DFT results

At the PBEsol level, ordered Cs0.25Rb0.25K0.5CaP [I4mm] shows a volume of 32 Å³ per atom.

At the r2SCAN level, Au3 Ta2 [I4/mmm] shows a volume of 17 Å³ per atom.

At the PBEsol+DMFT level, Rh3Co4Ni [Pm] shows a largest lasting moment of a d shell in the paramagnet of 0.907 μB, a largest instantaneous moment of a d shell of 1.701 μB and a mass enhancement of the quasiparticles of 2.076.

According to PET-OMAD-S (machine-learned potential), TiNbGe2Si2 [C2] has a volume of 15 Å³ per atom.

At the BEEF-vdW level, Ca2 O4 Pt1 [Cmmm] shows an elastic Debye temperature of 410.0 K.

According to PBEsol, LaNbVSi2C [P4/mmm] (at 5 GPa) has a density of states within about 0.4 eV of the Fermi level of 0.581 states/eV per atom.

At the MACE-MPA-0 (machine-learned potential) level, NbMo8 [I4/mmm] (-1% biaxial strain in the (001) plane) shows an energy relative to the unstrained cell of 5.992 meV/atom and a mean in-plane stress, positive in tension of -6.094 GPa.

According to r2SCAN+rVV10, tin monosulfide (SnS) [P2_1/m] (+2% biaxial strain in the (001) plane) (remark: doubtful) has an electron effective mass of 0.19 electron masses. Experiment gives unstrained SnS (orthorhombic, Pnma) an electron mass of 0.45 m_e (density-of-states).

At the PET-MAD-S 1.6 (machine-learned potential) level, As5 Bi2 Ga6 In1 [Imm2] (+0.75% biaxial strain in the (001) plane) shows an energy relative to the unstrained cell of 0.777 meV/atom and a mean in-plane stress, positive in tension of 0.635 GPa.

At the r2SCAN level, ilmenite-type CuVO3 [R-3] shows a median energy of the optical transitions of 1.540 eV.

According to vdW-DF-cx, C6 Fe1 Mn1 N6 Rb2 [Fm-3m] (on the lattice of Cs2MnFeC6N6) (remark: doubtful: a control may not isolate what it is meant to, or may not be quite as described) has a density of states within about 0.4 eV of the Fermi level of 0.264 states/eV per atom, a spin polarisation near the Fermi level of -96.99 % and a largest spin moment on one atom of 0.930 μB.

According to r2SCAN, ordered BeSn0.5Ge0.5As2 [I-4] has a formation energy of -0.2 eV per atom.

According to r2SCAN, Mg1 Se3 Sn2 [C2/c] has a volume of 25 Å³ per atom.

At the HSE06 level, Fe2 Ni9 Pb1 [P4/mmm] (on the lattice of Fe2Ni9Ge) shows a density of states within about 0.4 eV of the Fermi level of 0.263 states/eV per atom, a spin polarisation near the Fermi level of -12.09 % and a largest spin moment on one atom of 3.504 μB.

According to optPBE-vdW, B1 Rh2 [Pnnm] (at 4 GPa) has a density of states within about 0.2 eV of the Fermi level of 0.934 states/eV per atom.

At the PET-MAD-S 1.6+D3(BJ) (machine-learned potential) level, tin disulfide (SnS2) [R-3m] (+1.5% biaxial strain in the (10-10) plane, other dimensions held) shows an energy relative to the unstrained cell of 2.968 meV/atom and a mean in-plane stress, positive in tension of 1.302 GPa.

According to PBEsol, Al2 Mg6 Sr1 [P4/mmm] has a volume of 24 Å³ per atom.

At the PBEsol level, cobalt monosilicide (CoSi) [C2/m] shows a volume of 12 Å³ per atom.

According to r2SCAN-L, a two-dimensional crystal of ordered GeS1.5Se0.5 (remark: doubtful) has an electron effective mass of 0.30 electron masses.

According to HSE06, ordered PbHgS1.5Te0.5 [R3m] has a density of 6.619 g/cm³, a mean distance to the nearest neighbour of 2.710 Å, a lattice constant a of 4.258 Å, a lattice constant c of 49.81 Å and a mean distance from the Hg site to its 4 nearest neighbours of 2.596 Å.

According to rVV10, C24H12B2N4S4 [P-1] (at 0.5 GPa) has a lowest optical phonon at the zone centre (negative if imaginary) of 38.13 cm⁻¹.

At the HSE06 level, KIrO2 [P-3m1] shows a volume of 13 Å³ per atom.

At the HSE06 level, Al1 V3 W2 [P4/mmm] shows a volume of 14 Å³ per atom.

At the PET-MAD-S 1.6 (machine-learned potential) level, PtAl3 [P63/mmc] shows a volume of 16 Å³ per atom.